When CdSiP2 (I-42d) is measured, the formation enthalpy is -108.8 kJ/mol. Within DFT-HSE06, CdSiP2 in I-42d is found to have a formation energy of -0.27 eV per atom.
the Rh6CuAl5(132) surface in Cmmm, #65 was studied in DFT-r2SCAN, where its surface energy equals 2.21 J/m².
the PdAl3(100) surface in P21/m, #11 was studied in DFT-r2SCAN, where its surface energy equals 0.95 J/m².
Within DFT-r2SCAN, Y5Co2Te2 in Cmcm is found to have a bulk modulus of 63 GPa.
Within DFT-r2SCAN, Ca3ScCrO6 in R-3c, #167 is found to have a shear modulus of 78 GPa and a Young's modulus of 195 GPa.
InGaSnO5 in P2/m, #10 was studied in DFT-HSE06, where its magnetic moment equals 0.00 μB per atom.
Within PBE0, AgHf7O16 in P1 is found to have a volume of 11.2 Å³ per atom.
TaNb4C4 in I4/m was studied in DFT-PBEsol, where its bulk modulus equals 273 GPa.
Within r²SCAN+rVV10, LiInO2 in I41/amd is found to have a formation energy of -2.00 eV per atom.
scheelite-type calcium molybdate in I41/a, #88 was studied in HSE06 (on a learned potential's structures, which DFT didn't relax again where its forces were small, with any size correction from that potential's own relaxations, and in HSE06's lattice), where its migration barrier for interstitial Cu along the easiest path, by HSE06 equals 1.046 eV.
ThMoC2 in Pnma (no spin) was studied in DFT-r2SCAN, where its density equals 10.28 g/cm³, its cohesive energy equals 7.04 eV/atom and its states at Fermi level equals 0.223 per eV per atom.
CuNb3O8 in P21/c, #14 was studied in r²SCANh, where its formation energy equals -2.59 eV per atom.
Within r²SCAN+U, Gd4Mo4O11 in Pbam, #55 (element: O, face: (1 1 0)) is found to have an energy of a vacancy of O in a face of 4.50 eV.
Interstitial H in CaZnSi3O8 in P-1 was studied in derived from HSE06, and from the study of a defect (r²SCAN, against HSE06's band edges), where its formation energy of H⁺ at hydrogen's donor level equals 2.13 eV.
Al32C in Pm-3m, #221 (spin-unpolarized) was studied in DFT-r2SCAN, where its density equals 2.83 g/cm³, its cohesive energy equals 3.68 eV/atom and its states at Fermi level equals 0.377 per eV per atom.
the KHgSb(11-24) surface in P63/mmc, #194 was studied in DFT-r2SCAN, where its surface energy equals 0.30 J/m².
LaAs2P3 in P21/m was studied in DFT-HSE06, where its volume equals 22.7 Å³ per atom.
A Mg_i center in ν-dysprosium borate in P-1, #2 was studied in the study of a defect (r²SCAN, against HSE06's band edges), where its defect's formation energy in mid-gap, under the growth that favours it equals 1.39 eV and its interstitial's formation energy in mid-gap, from its element equals 0.10 eV.
Within the study of a defect in HSE06 (with r²SCAN's lattice and size correction), a Se_Si center in CdSiN2 in Pna21, #33 is found to have a defect's donor level by HSE06, below the conduction-band bottom of 0.69 eV and a defect's deepest level by HSE06, from the nearer band edge of 0.69 eV.
Within DFT-r2SCAN, the Sb3Te2(10-11) surface in P-3m1, #164 (remark: perhaps lowered by a distortion) is found to have a surface energy of 0.34 J/m².
The (100) surface of In4As3P in P-43m was studied in RPBE (remark: relaxed again to a volume 8% larger than its try's), where its adsorption energy of H by RPBE equals 0.33 eV.
Within DFT-r2SCAN, Pr4Te3I in I4/mmm, #139 is found to have a shear modulus of 18 GPa and a Young's modulus of 50 GPa.
Within r²SCAN+U+rVV10, the KGdCuO3(001) surface in C2/m, #12 is found to have a surface energy of 0.65 J/m².
Sr16V7MoO32 in C2/m, #12 was studied in HSEsol, where its theoretical band gap equals 1.11 eV.
Within DFT-r2SCAN, Ca2YSbO6 in P21/c, #14 is found to have a magnetic moment of 0.00 μB per atom.
Within r²SCAN+rVV10, a V_In⁰ center in Bi3InS6 in P21/m, #11 (In-rich conditions) is found to have a formation energy of 4.27 eV.
Within RPA on RPBE's orbitals, for r²SCAN's lowest face, LiZrGa2 in P4/mmm, #123 is found to have a surface energy by the RPA of 1.50 J/m².
the InTi8Nb8Sb7O48(1-10) surface in P1, #1 was studied in DFT-r2SCAN, where its surface energy equals 0.82 J/m².
Within r²SCAN+rVV10, LiCoSn4 in I4/mcm, #140 is found to have a formation energy of -0.09 eV per atom.
SrYCuS3 in Cmcm, #63 was studied in DFT-HSE06, where its theoretical least direct gap equals 2.52 eV, its theoretical band gap with spin-orbit coupling equals 2.29 eV, its density equals 4.26 g/cm³ and its energy above competing phases equals -49 meV/atom.
A V_La⁰ center in LaRhZn in Pnma, #62 (La-rich conditions) was studied in DFT-r2SCAN, where its formation energy equals 3.40 eV.
Tb4SiSe3 in I4/mmm, #139 was studied in DFT-r2SCAN, where its density equals 7.67 g/cm³, its energy above competing phases equals -5 meV/atom and its states at Fermi level equals 0.32 per eV per atom.